Simulation summary

triclinic Al7As2Sb5 (P1), neutral arsenic-on-antimony antisite defect (site 2 of 5), 42-atom simulation cell | r2SCAN meta-GGA | average outward displacement of the defect's nearest neighbors: -0.147 angstrom | maximum host-atom displacement: 0.172 angstrom
orthorhombic TiRhPdCu (Pmmm), neutral titanium-on-copper antisite defect, 32-atom simulation cell | r2SCAN meta-GGA | average outward displacement of the defect's nearest neighbors: 0.037 angstrom | maximum host-atom displacement: 0.151 angstrom
orthorhombic Y2PtSi (Amm2), neutral platinum vacancy, 24-atom simulation cell | r2SCAN meta-GGA | average outward displacement of the defect's nearest neighbors: 0.048 angstrom | maximum host-atom displacement: 0.130 angstrom
trigonal Y3NiGa3Si2 (P31m), neutral silicon-on-gallium antisite defect, 27-atom simulation cell | r2SCAN meta-GGA | average outward displacement of the defect's nearest neighbors: -0.037 angstrom | maximum host-atom displacement: 0.097 angstrom
monoclinic Na2AcBiSe4 (P2/m), neutral sodium vacancy (site 2 of 2), 32-atom simulation cell | r2SCAN meta-GGA | average outward displacement of the defect's nearest neighbors: 0.095 angstrom | maximum host-atom displacement: 0.156 angstrom
monoclinic ordered Ge0.75Si0.25 (P2_1/m), neutral silicon vacancy, +2% biaxial strain in the (001) plane ({10-10} of the parent hexagonal lattice), 32-atom supercell | DFT (PBEsol) (remark: doubtful: a label or description may not fit the structure that was computed) | average outward displacement of the defect's nearest neighbors: -0.539 angstrom | maximum host-atom displacement: 2.018 angstrom
rhombohedral MgSc2MoO6 (R3), neutral molybdenum vacancy, 40-atom simulation cell | r2SCAN meta-GGA | average outward displacement of the defect's nearest neighbors: 0.232 angstrom | maximum host-atom displacement: 0.428 angstrom
rhombohedral SrY2Al9 (R-3m), neutral aluminum vacancy (site 1 of 3), 48-atom simulation cell | r2SCAN meta-GGA | average outward displacement of the defect's nearest neighbors: -0.098 angstrom | maximum host-atom displacement: 0.102 angstrom
orthorhombic WV2IrO8 (Imm2), neutral oxygen vacancy (site 4 of 4), 36-atom simulation cell | r2SCAN meta-GGA | average outward displacement of the defect's nearest neighbors: -0.044 angstrom | maximum host-atom displacement: 0.302 angstrom
rhombohedral Mg2PbMnO6 (R3), neutral oxygen vacancy (site 2 of 2), 40-atom simulation cell | r2SCAN meta-GGA | average outward displacement of the defect's nearest neighbors: -0.015 angstrom | maximum host-atom displacement: 0.546 angstrom
La2Pt3NiSi4 (P-4m2), neutral Pt-on-La antisite, 30-atom cell | r2SCAN meta-GGA | average outward displacement of the defect's nearest neighbors: -0.018 angstrom | maximum host-atom displacement: 0.228 angstrom
rhombohedral ordered Ag3In0.5Al0.5 (R-3), neutral indium vacancy, 32-atom simulation cell | r2SCAN meta-GGA | average outward displacement of the defect's nearest neighbors: -0.064 angstrom | maximum host-atom displacement: 0.154 angstrom
monoclinic AcYTl2Se4 (P2/m), neutral thallium-on-actinium antisite defect, 32-atom simulation cell | r2SCAN meta-GGA | average outward displacement of the defect's nearest neighbors: -0.139 angstrom | maximum host-atom displacement: 0.160 angstrom
triclinic ordered Si0.5Ge0.5 (P1), neutral silicon-on-germanium antisite defect (site 4 of 7), 28-atom simulation cell | r2SCAN meta-GGA | average outward displacement of the defect's nearest neighbors: -0.037 angstrom | maximum host-atom displacement: 0.041 angstrom
rhombohedral Pb7Se6Te (R-3m), neutral selenium vacancy (site 2 of 3), 42-atom simulation cell | HSE06 hybrid DFT | average outward displacement of the defect's nearest neighbors: -0.092 angstrom | maximum host-atom displacement: 0.234 angstrom
tetragonal Pd2AgCu5 (I4/mmm), neutral palladium vacancy, 32-atom simulation cell | r2SCAN meta-GGA | average outward displacement of the defect's nearest neighbors: -0.044 angstrom | maximum host-atom displacement: 0.102 angstrom